Calculated properties

formula & theory & valence band step from the substrate to the film [eV] & conduction band step from the substrate to the film [eV] \\
\hline
SrF2 (111)/SrMg2Sb2 (0001) heterointerface & r²SCAN+rVV10 with HSE06 band edges & -5.98 & 1.79 \\
P41212 SiO2(001) on Pca21 ZrO2(100) & r²SCAN+rVV10 with HSE06 band edges & -0.959 & 1.10 \\
Fm-3m BaF2(111) on Pnma SrV2O6(100) & r²SCAN+rVV10 with HSE06 band edges & 0.798 & 5.43 \\
La2TiO5 (001)/MoO3 (100) heterointerface & r²SCAN+rVV10 with HSE06 band edges & 2.00 & 3.89 \\
P42/mnm ZnF2(100) on P21/m ZrS3(001) & r²SCAN+rVV10 with HSE06 band edges & -3.37 & 0.816 \\
P41212 SiO2(100) on F-43m AlSb(110) & r²SCAN+rVV10 with HSE06 band edges & -4.01 & 1.99 \\
P-3m1 MgBr2(0001) on C2/m NiPS3(001) & r²SCAN+rVV10 with HSE06 band edges & -1.11 & 1.36 \\
R-3m Ba2NF(0001) on I222 Ag2BaSnS4(010) & r²SCAN+rVV10 with HSE06 band edges & 0.645 & 1.16 \\
Lu2O3 (100)/BaS (100) heterointerface & r²SCAN+rVV10 with HSE06 band edges & -1.52 & 1.13 \\
ZnO (10-10)/6H SiC (10-10) heterointerface, fit 3 & r²SCAN+rVV10 with HSE06 band edges & -1.11 & -1.50 \\
CaSO4 (100)/YPO4 (100) heterointerface & r²SCAN+rVV10 with HSE06 band edges & -0.391 & -0.0443 \\
NaCl (100)/CaS (100) heterointerface, fit 2 & r²SCAN+rVV10 with HSE06 band edges & -2.36 & 0.928 \\
KMgF3 (100)/cubic SrZrO3 (100) heterointerface & r²SCAN+rVV10 with HSE06 band edges & -3.73 & 1.22 \\
MgF2 (100)/Ba2ZrO4 (001) heterointerface & r²SCAN+rVV10 with HSE06 band edges & -3.98 & 1.04 \\
AlAs (111)B/GaGeTe (0001) heterointerface, fit 2 & r²SCAN+rVV10 with HSE06 band edges & 0.00132 & 1.18 \\
BaSnF6 (01-12)/Lu2O3 (110) heterointerface & r²SCAN+rVV10 with HSE06 band edges & -3.77 & -1.73 \\